CdIrF6 [R-3] | r²SCAN | ρ_calc 6.22 g/cm^3 | signed distance to the hull of all other phases (positive above) -54 meV atom⁻¹ | cohesive energy (E_coh) 3.66 eV atom⁻¹
AgAuIr2O4 [R-3m] | vdW-DF3-opt2 | ρ_calc 11.77 g/cm^3 | signed distance to the hull of all other phases (positive above) 312 meV atom⁻¹
double perovskite La2MgRhO6 | r²SCAN | ρ_calc 6.76 g/cm^3 | signed distance to the hull of all other phases (positive above) -34 meV atom⁻¹ | cohesive energy (E_coh) 6.00 eV atom⁻¹
Y2Mn6O9 [C2/m] | r²SCAN | ρ_calc 5.08 g/cm^3 | signed distance to the hull of all other phases (positive above) 70 meV atom⁻¹ | cohesive energy (E_coh) 5.54 eV atom⁻¹
TaNbSi [P4/mbm] | GGA-PBE | ρ_calc 10.23 g/cm^3 | signed distance to the hull of all other phases (positive above) 20 meV atom⁻¹ | cohesive energy (E_coh) 7.14 eV atom⁻¹ | N(EF) 0.58 per eV per atom
YAlF6 [Fm-3m] | r²SCAN | ρ_calc 3.04 g/cm^3 | signed distance to the hull of all other phases (positive above) 43 meV atom⁻¹ | cohesive energy (E_coh) 5.76 eV atom⁻¹
NaMn2O4 [Pmmn] | r²SCAN+U | ρ_calc 3.94 g/cm^3 | signed distance to the hull of all other phases (positive above) 34 meV atom⁻¹
LaPt2As2 [P4/nmm] | r²SCAN | ρ_calc 11.38 g/cm^3 | signed distance to the hull of all other phases (positive above) 64 meV atom⁻¹ | cohesive energy (E_coh) 5.23 eV atom⁻¹ | N(EF) 0.26 per eV per atom